First-principles data

bare Rh(111) slab, reaction HfCl4 → HfCl3* + Cl*, 0.99 nm² cell / rev-vdW-DF2//r2SCAN+rVV10 (remark: r2SCAN+rVV10 missed its lab check on barriers; its electronic state is in doubt; r2SCAN+rVV10's magnetism here may be an artefact) / activation energy E_a referenced to the adsorbed state 0.19 eV / transition-state energy referenced to the reactants at infinite separation -1.93 eV
clean Si(001)-(2×1), reaction GeH4(g) → GeH3* + H* (dissociative adsorption; GeH3 goes to the Ge atom and H to the Si atom) at neighbouring atoms of two dimers in one row (bare Si and bare Ge), 2.36 nm² cell / HSE06-D3(BJ)//r2SCAN+rVV10 (remark: r2SCAN+rVV10 missed its lab check on barriers; a state with two lone dangling bonds may have a lower, spin-polarized form) / E_a (relative to the adsorbed state) 0.62 eV / apparent barrier referenced to separated reactants 0.04 eV / barrier for the reverse reaction 2.00 eV / overall energy barrier (largest rise from any state to a later one) 0.62 eV
gaseous SnMeI3⁻, doublet, anion of: triiodo(methyl)tin / ωB97X-D3(BJ) / vibrational zero-point energy 1.022 eV / minimum harmonic frequency ω_min 15 cm⁻¹ / highest harmonic frequency ω_max 3171 cm⁻¹
rutile TiO2, (110) film strained 25% of the way to the lattice of RhO2, space group Ima2, the ideal rutile cell's axes a ≤ b / r2SCAN+rVV10 (remark: not checked against measurements; its symmetry isn't settled) / unit-cell edge length a 4.561 Å / b-axis lattice constant 4.561 Å / cell parameter along the c axis 2.984 Å / formula unit volume V_fu 31.05 Å³ / max. cell-angle deviation from 90° 0.1 degrees
amorphous HfO₂ with 6.7 OH per 100 Å² of surface, reaction Hf(NMe2)4 → HfC8H24N4(H)* (in which the surface's O-H bond parts, with what it took from the surface in brackets; Hf(NMe2)4 = tetrakis(dimethylamido)hafnium) at a full inhibitor layer of (dimethylamino)trimethylsilane (bound by SiMe3(NMe2) + H* → SiC3H9* + C2H7N; 2.5 per nm²), less one molecule per cell,, 1.19 nm² cell, gas at 10 Pa / transition-state theory on ωB97M-V//r2SCAN+rVV10 (remark: not checked against measurements; from a constrained structure, not a true saddle; one patch of a glass that a learned potential made; with estimated vibrations) / log k (base 10, k in s⁻¹) for the surface reaction from the adsorbed state at 250 °C 7.9
the aqueous cleavage of the Si-O bond of Si(OH)3-OAl(OH)3⁻ (a cluster model of a silicate of Al) by F⁻, 3 further explicit waters, etchant at 1 mol/L, associative path / ωB97M-V/SMD//B3LYP-D4 (remark: this method missed its lab check; continuum solvation is poor at so high a charge; the metal has fewer neighbors than in many solids, so may react far more easily than its film; the metal may hold too few waters; forms with a further bridge, which can be much lower, were left out) / ΔG‡ at 25 °C (maximum rise in G from the reactants or any prior minimum) 99.9 kJ/mol / lg(k/s⁻¹) per bond from Eyring theory at 25 °C and c(etchant) = 1 mol/L -4.7
the FeB-type TiSi(010) / 3.1 O atoms per nm² / FeB-type TiSi(010) junction, listed from the bottom up, close-packed rows parallel / DFT (r2SCAN) (remark: this method missed its lab check; an idealized interface; the parted faces rebuild; it has moments that may be an artifact; a lower structure may exist) / work of separation for the easiest cleavage plane 2.73 J m-2
amorphous In-Ga-Zn oxide (In:Ga:Zn = 1:1:2), Zn atom (neighbours O at 1.87, 1.95, 2.02 and 2.11 Å; nearest metal Ga at 2.76 Å; 4.25 Å from the defect) at an O vacancy (charge +1; the missing O was bonded to 2 In and 1 Ga; nearest metals In at 2.1 Å, Ga at 2.5 Å, In at 2.6 Å, Zn at 3.1 Å and In at 4.0 Å) / LAK on r2SCAN geometries (remark: not checked against measurements; a learned potential made the glass; the isotropic part lacks core polarization; this form is never the stable one in HSE06) / ⁶⁷Zn Fermi contact coupling constant 31.7 MHz / ⁶⁷Zn HFC tensor principal value of least magnitude 30.4 MHz / intermediate-magnitude ⁶⁷Zn A-tensor principal component 30.8 MHz / largest-magnitude principal value of the ⁶⁷Zn hyperfine tensor 33.9 MHz
gaseous dmamp, name: 1-dimethylamino-2-methyl-2-propoxyl radical / PBE0-D3(BJ)//ωB97X-D3(BJ) (remark: not checked against measurements) / vertical ionisation energy (VIE) 7.71 eV / adiabatic ionization energy (AIE) including structural rearrangement of the cation 4.85 eV / vertical EA 1.34 eV / anion vertical detachment energy 1.95 eV
gaseous Ru(acac)(CO), name: (acetylacetonato)(carbonyl)ruthenium / ωB97M-V//ωB97X-D3(BJ) / ΔE_relax (cation, neutral geometry → cation geometry) -0.45 eV
GaN(0001) with adsorbed H, reaction H2O(g) + H* → OH* + H2(g) (exchange with a surface group; the molecule's H atom bonds to the surface group's H atom, and the rest of the molecule stays on the surface) at a surface Ga atom, H on three top atoms in four, 1.05 nm² cell / r2SCAN+rVV10 (remark: the saddle covers only part of the step) / zero-point energy correction to the activation energy from the adsorbed state -0.16 eV / zero-point correction to E_TS, with the separated reactants as the zero of energy -0.05 eV
fluorinated monoclinic HfO2(-111), with 18.3 F per nm², reaction HfBr2* + F* + SiBr4(g) → HfBr3* + SiFBr3(g) at a top Hf atom (originally bonded to already come out onto the surface, 6.3 Å from its site, and has 6 F), in a rebuilt form of the surface, 1.31 nm² cell / r2SCAN+rVV10 (remark: not checked against measurements; the surface has many rebuilt forms, and lower ones may exist; the surface is metastable, as it has a lower form) / reaction energy of ligand uptake -0.27 eV
OH overlayer on CoSi(100) with both Co and Si exposed, 1.17 nm² cell / optB88-vdW//rev-vdW-DF2 (remark: not checked against measurements; the surface itself rearranges) / ΔE_f per adsorbate at 6.8 nm^-2 vs. H₂O(g) and H₂(g), mean -0.79 eV / ΔE_f per adsorbate at 8.5 nm^-2 vs. H₂O(g) and H₂(g), mean -0.76 eV / ΔE_f per adsorbate at 13.7 nm^-2 vs. H₂O(g) and H₂(g), mean -0.55 eV
O vacancy near the amorphous SiO₂/amorphous InGaZnO₄ interface (model 2), 1.8 Å into the amorphous SiO2 from interface 1, total charge 0, reaction: Si-Si + H2O → Si-OH + H-Si / RPBE + transition-state theory with a kT/h prefactor (remark: one path at one site in one model; the bonds that change differ from those named; may include a change elsewhere in the stack; more than one step, with one saddle converged; not checked against measurements) / lg(k_f/s⁻¹), ZPE-corrected, at 125 °C 6.2 / lg(k_f/s⁻¹), ZPE-corrected, at 400 °C 9.2 / log10 of the ZPE-corrected reverse rate constant in s⁻¹ at 125 °C -12.4 / log10 of the ZPE-corrected reverse rate constant in s⁻¹ at 400 °C -1.8
gas-phase dissociative electron attachment e⁻ + Sb(vinyl)Cl2 → SbCl2⁻ + C2H3 / ωB97M-V//ωB97X-D3(BJ) (remark: not checked against measurements; a ground state's spin is unsure) / thermodynamic threshold energy at 0 K 0.93 eV
the gas-phase reaction SnCl2(NH3) → SnCl2 + NH3 / PBE0-D3(BJ) / r(Sn-N), leaving ligand, reactant geometry 2.376 Å / total Mayer-Wiberg bond order to the leaving ligand 0.43 / reciprocal of the compliance constant of the bond that breaks 73 N/m / Σq_Bader over the atoms of the leaving ligand, reactant state 0.12 e / non-ZPE-corrected dissociation energy to fragments in their unrelaxed geometries 104 kJ/mol
cubic ZrN (zirconium(III) nitride) [Fm3̄m, #225], H trapped at a vacancy of Zr, H next to 1 N / DFT (r2SCAN) (remark: not checked against measurements) / ZPE-uncorrected E_bind(H_i–vacancy) with attraction taken as positive 0.63 eV / vacancy trapping energy of interstitial hydrogen with zero-point correction (positive when trapping is favorable) 0.60 eV
a-MoO₃ with 4.1 OH/nm² (Mo native oxide model), reaction Hf(NMe2)4 → Hf(NMe2)3* + NMe2* (Hf(NMe2)4 = tetrakis(dimethylamido)hafnium) at a full inhibitor layer of butanethiol (bound by BuSH + OH* → C4H9S* + H2O; 4.1 per nm²), less one molecule per cell,, 1.46 nm² cell, gas at 10 Pa / transition-state theory on optB88-vdW//r2SCAN+rVV10 (remark: not checked against measurements; from a constrained structure, not a true saddle; in the adsorbed product the ligand only bridges to the surface; one patch of a glass that a learned potential made; the product can fall back, so it assumes a further step that takes 1 s; with estimated vibrations) / log10(r_net / s⁻¹) per site at 150 °C, competing reactions neglected -2.1 / log10(r_net / s⁻¹) per site at 250 °C, competing reactions neglected -4.6 / log10(r_net / s⁻¹) per site at 350 °C, competing reactions neglected -6.5
Si(111) with every top Si atom bearing a single H, etch step (*Si)GeHF2 → *SiF + GeHF(g) (GeHF leaving), 1.15 nm² cell / r2SCAN+rVV10 / Si-F separation at the saddle point (bond formed in the reaction) 2.07 Å / r(Ge-F) at the TS, bond broken 1.92 Å / r(Ge-Si) at the TS, bond broken 2.50 Å / lower limit of the imaginary vibrational frequency at the transition state 214 cm⁻¹
β-carborundum, substitutional vanadium on the C site, charge +3, V relaxed off the site, like an interstitial beside a vacancy, no free-carrier scattering / HSE06 (partly with r2SCAN force constants) + T-matrix and Boltzmann transport (remark: the same calculation in r2SCAN missed its lab check on dopants that give free carriers; the defect's scattering is probably a little low; may not be converged in the phonon mesh) / lattice contribution to the thermal conductivity at room temperature with 1 × 10¹⁷ defects per cm³ 538 W/m-K / κ_lat(300 K) at a defect concentration of 1×10¹⁸ cm⁻³ 510 W/m-K / k_L (300 K, defect conc. 1e19 cm⁻³) 373 W/m-K / κ_latt(300 K) at a defect concentration of 1×10²⁰ cm⁻³ 177 W/m-K
cubic Al (aluminium) [Fm3̄m, #225], (7 -1 1) surface, unreconstructed, vicinal to (100) / DFT (PBEsol) (remark: not checked against measurements) / surface energy 1.14 J m-2
C-decorated Σ5 (210)[001] symmetric tilt GB in face-centred cubic Ir, interstitial, 1.21 solute atoms per nm² / r2SCAN + Landauer transport (remark: this method missed its lab check on pure metals' clean boundaries; may not be converged) / change in specific resistance relative to the clean grain boundary 0.007 fΩ m² / Sharvin-corrected specific resistance 0.462 fΩ m² / mean reflection coefficient for electrons 48.7 % / Landauer–Büttiker conductance per unit area 1.053 ×10¹⁵ S/m²
a-Al₂O₃ functionalized with OH at 7.2 groups/nm², C atom (bonded to 3 H and C; one of 2 alike) of intact adsorbed HNEt2, coverage 0.90 per nm² / r2SCAN ΔSCF on r2SCAN+rVV10 geometries (remark: not checked against measurements; one small patch, and a learned potential made the glass; the surface is metastable, as it has a lower form) / core-level C 1s binding-energy shift (relative to C bonded to 3 H and C in gaseous HNEt2) -0.17 eV / initial-state part of the C 1s shift (relative to C bonded to 3 H and C in gaseous HNEt2) 0.70 eV / final-state (screening) part of the C 1s shift (relative to C bonded to 3 H and C in gaseous HNEt2) -0.87 eV
gas-phase abstraction Ru(dmbd)(CO)3 + H → Ru(CH3C(CH2)C(CH2)CH2)(CO)3 + H2, dmbd: 2,3-dimethylbutadiene / r2SCAN-D4//ωB97X-D3(BJ) (remark: the same calculation in ωB97M-V missed its lab check on transition metals' reaction enthalpies) / heat of reaction ΔH at 298 K -61.2 kJ/mol